With r²SCAN+SOC, we obtain for V3Tl2KF12 (#166) a MAE per unit volume of 0.10 MJ/m³, an E_MCA of 0.062 meV per magnetic atom, an anisotropy field of 1.1 T, a magnetic hardness parameter √(K/(μ₀M_s²)) of 1.47 and a theoretical maximum energy product of 12 kJ/m³. With HSE, we obtain for interstitial Ga in InGa3As4 (P-43m) a (+1/0) defect level above the top of the valence band of 1.00 eV and a (+1/0) defect level below the bottom of the conduction band of 0.00 eV. With r²SCAN, we obtain for IrNiSrP2 (#119) an electric field gradient Vzz at Ir of 2.09 ×10²¹ V/m², an asymmetry parameter η of the Ir EFG tensor of 0.00, an Ir quadrupolar coupling constant CQ (absolute value) of 41.3 MHz and an Ir NQR frequency ν_NQR (highest line) of 20.6 MHz. Calculations on TaSc2Ba3O9 (#164) with r²SCAN yield a magnon stiffness of 718 meV Å² and an exchange stiffness of 1.3 pJ/m. Calculations on Fe6Al5Ge (P2/m) with r²SCAN yield a shear modulus G of 85.9 GPa, a Young's modulus of 214 GPa, a Poisson's ratio of 0.24, an inverse volume compressibility of 137 GPa and a universal elastic anisotropy index of 0.42. Calculations on NiAs-type titanium monoselenide (#194) with r²SCAN+SOC yield a m_orb(Ti) for M ∥ a of -0.012 μ_B. With r²SCAN, we obtain for gold-197 Mössbauer spectra of AuPdTiZr (#99) a ΔEQ(Au) of -2.26 mm/s, an electric field gradient Vzz at Au of -21.3 ×10²¹ V/m² and an asymmetry parameter η of the Au EFG tensor of 0.00. With r²SCAN+SOC, we obtain for IrMnLaGe2 (#119) a Mn orbital magnetic moment (spin quantization axis along b) of 0.045 μ_B, an Ir orbital magnetic moment (spin quantization axis along b) of 0.008 μ_B, a Mn orbital magnetic moment (spin quantization axis along [1 0 −0.01]) of 0.053 μ_B and an Ir orbital magnetic moment (spin quantization axis along [1 0 −0.01]) of 0.006 μ_B. Calculations on TiBiSbO6 (#163) (at 300 K) with r²SCAN yield a median mean free path (MFP) of heat-conducting phonons of 2.6 nm and a median heat-carrier lifetime of 1.8 ps. Calculations on Mo on Sb's site in BaSb2O6 (P-31m) with r²SCAN with HSE06 band edges yield an unpaired electron number in the q = -1 state of 2. Calculations on Sb(0001) on quartz-structured SiO2(0001) with r²SCAN+rVV10 yield an interfacial distance of 3.38 Å. With r²SCAN+SOC, we obtain for chromium(III) oxychloride (CrOCl) (#59) a MAE per unit volume of 0.12 MJ/m³ and an E_MCA of 0.037 meV per magnetic atom.